compound & symmetry & system & theory & remark & result \\
\hline
Fe2NiB3 & R32 & - & r²SCAN & doubtful: a missing or small moment may come from starting with too little spin, or none & density 6.799 g/cm³; mean distance to the nearest neighbour 2.017 Å; lattice constant a 4.727 Å; lattice constant c 7.678 Å; mean distance from the Ni site to its 6 nearest neighbours 2.046 Å \\
Cs$_2$RbZn$_{12}$As$_9$ & Cmmm & - & GGA-PBEsol & - & density 5.609 g/cm³; mean distance to the nearest neighbour 2.651 Å; lattice constant a 5.852 Å; lattice constant b 17.55 Å; lattice constant c 10.43 Å; mean distance from the Zn site to its 9 nearest neighbours 2.798 Å \\
Rb$_2$K$_2$Ag$_2$AsP & P1 & P1 ordered phase, 67% dissimilar pairs & r²SCAN & - & density 3.879 g/cm³; mean distance to the nearest neighbour 2.949 Å; lattice constant a 8.737 Å; lattice constant b 8.959 Å; lattice constant c 9.970 Å \\
C$_8$H$_4$Cr$_2$Se$_8$P$_2$ & Cmce & - & r2SCAN+rVV10 & - & density 2.735 g/cm³; mean distance to the nearest neighbour 1.632 Å; lattice constant a 14.69 Å; lattice constant b 12.91 Å; lattice constant c 11.49 Å; mean distance from the Se site to its first shell of neighbours 1.690 Å \\